{"compound": "In4Pd2Sc", "space_group": "P4/mmm, tetragonal", "method": "r2SCAN meta-GGA", "magnitude of C_Q(In) [MHz]": 220, "position of the highest-frequency peak in the indium NQR spectrum [MHz]": 36.0}